When CuGe<sub>2</sub>SiAs<sub>4</sub> (Fmm2) is calculated with r²SCAN, the ħω_p is 3.52 eV, the √⟨v_F²⟩ is 6.67 ×10⁵ m/s, the ρ·λ is 28.4 ×10⁻¹⁶ Ω m², the lowest Drude plasma frequency is 2.06 eV, the max. plasma freq. is 5.20 eV and the resistivity × MFP along the best axis is 14.2 ×10⁻¹⁶ Ω m². We ran r²SCAN on Ba4Ag6F19 (I23) and found that its ħω_p is 0.43 eV, its √⟨v_F²⟩ is 0.72 ×10⁵ m/s, its ρ·λ is 206 ×10⁻¹⁶ Ω m² and its degree of transport spin polarisation is -100 %. We ran r²SCAN on GaNi<sub>3</sub>B (P6<sub>3</sub>/mmc) and found that its ħω_p is 4.10 eV, its √⟨v_F²⟩ is 3.63 ×10⁵ m/s, its ρ·λ is 11.5 ×10⁻¹⁶ Ω m², its lowest Drude plasma frequency is 3.98 eV, its max. plasma freq. is 4.34 eV and its resistivity × MFP along the best axis is 10.6 ×10⁻¹⁶ Ω m². When AlInAu<sub>3</sub>Ca (C2/c) is calculated with r²SCAN, the ħω_p is 4.34 eV, the √⟨v_F²⟩ is 6.73 ×10⁵ m/s, the ρ·λ is 19.1 ×10⁻¹⁶ Ω m², the lowest Drude plasma frequency is 3.01 eV, the max. plasma freq. is 5.96 eV and the resistivity × MFP along the best axis is 11.0 ×10⁻¹⁶ Ω m². When InZn<sub>5</sub>Ca<sub>2</sub> (Cmcm) is calculated with r²SCAN, the ħω_p is 4.11 eV, the √⟨v_F²⟩ is 5.08 ×10⁵ m/s, the ρ·λ is 16.4 ×10⁻¹⁶ Ω m², the lowest Drude plasma frequency is 3.05 eV, the max. plasma freq. is 4.97 eV and the resistivity × MFP along the best axis is 12.0 ×10⁻¹⁶ Ω m². We ran r²SCAN on Ga<sub>5</sub>Pt<sub>3</sub>Mg<sub>2</sub> (Cmc2<sub>1</sub>) and found that its ħω_p is 4.05 eV, its √⟨v_F²⟩ is 4.86 ×10⁵ m/s, its ρ·λ is 16.4 ×10⁻¹⁶ Ω m², its lowest Drude plasma frequency is 3.41 eV, its max. plasma freq. is 5.06 eV and its resistivity × MFP along the best axis is 11.2 ×10⁻¹⁶ Ω m². We ran r²SCAN on ErCoC2 (Amm2) and found that its ħω_p is 2.29 eV, its √⟨v_F²⟩ is 2.55 ×10⁵ m/s, its ρ·λ is 25.9 ×10⁻¹⁶ Ω m², its lowest Drude plasma frequency is 2.07 eV, its max. plasma freq. is 2.59 eV and its resistivity × MFP along the best axis is 18.9 ×10⁻¹⁶ Ω m². When CaCu5-type Cu<sub>5</sub>Y (P6/mmm) is calculated with r²SCAN, the ħω_p is 5.91 eV, the √⟨v_F²⟩ is 6.76 ×10⁵ m/s, the ρ·λ is 10.1 ×10⁻¹⁶ Ω m², the lowest Drude plasma frequency is 4.95 eV, the max. plasma freq. is 7.48 eV and the resistivity × MFP along the best axis is 6.67 ×10⁻¹⁶ Ω m².